Simulation summary

| formula | symmetry | method | cell volume per atom [Å^3/atom] |
|---|---|---|---|
| Li3Au5 | Cmmm | r2SCAN | 16 |
| SrZrNbIr2 | I-4m2 | r2SCAN | 22 |
| Y2Zn2Al | Cmmm | r2SCAN | 21 |
| K2ThBr6 | P2_1/c | r2SCAN+rVV10 | 36 |
| BaCoRuO5 | P-1 | r2SCAN+U | 13 |
| Na4In3AsS8 | R-3m | r2SCAN | 21 |
| Na2CdGeF8 | Cmmm | r2SCAN | 14 |
| KCuAlF6 | Pnma | r2SCAN+U | 13 |
| RbK3Tl4Cl8 | R-3m | r2SCAN+rVV10 | 32 |
| Fe2Ni5Rh4 | C2/m | r2SCAN | 12 |
| CsMgRhF6 | Imma | r2SCAN | 15 |
| Ta4NbSn | C2/m | r2SCAN | 19 |
| BaNiCrS3 | Cmcm | r2SCAN | 20 |
| KNaTiF6 | P312 | r2SCAN | 16 |
| Cs2InCmI6 | Fm-3m | r2SCAN+rVV10 | 50 |
| La2MgGe2 | P4/mbm | r2SCAN | 26 |
| MgAg4Zn4 | I4/mmm | r2SCAN | 16 |
| MnCmO3 | Pnma | r2SCAN+U | 12 |
| Ca2CuSn2 | C2/m | r2SCAN | 25 |
| RbSrMnI5 | C2/c | r2SCAN+U+rVV10 | 46 |
| LaRh4As3 | P4/mmm | r2SCAN | 18 |
| Nb4Ir5Zn | P4/mmm | r2SCAN | 15 |
| CaLaCuAl | F-43m | r2SCAN | 25 |
| Ti2CrIr2PdAl2 | P-4m2 | r2SCAN | 14 |